r2SCAN+rVV10 run on AsP (space group P21/m) finished: interband onset = 1.70 eV, sunlight absorbed by an opaque piece = 68 %, daylight through a 10 nm film = 52 %, width of hyperbolic range = 0.00 eV, mean interband ε2 from 800 to 2500 nm = 0.09
r2SCAN run on ZrTi₅Ru₆ (space group Immm, no. 71) finished: reflectance (450 nm) = 62 %, reflectance (550 nm) = 58 %, reflectance (633 nm) = 58 %, reflectance (650 nm) = 58 %
r2SCAN run on FePt₂ (space group Cmcm, no. 63) finished: nearest neighbours (Fe–Pt) = 2.66 Å, nearest neighbours (Pt–Pt) = 2.68 Å
r2SCAN+rVV10 run on LaI₂Br (space group Cmcm, no. 63) finished: quadrupole coupling size (I) = 138 MHz, highest NQR line (I) = 37.3 MHz, field gradient Vzz (Br) = -12.5 ×10²¹ V/m², field gradient's asymmetry (Br) = 0.06, quadrupole coupling size (Br) = 93.5 MHz, highest NQR line (Br) = 46.8 MHz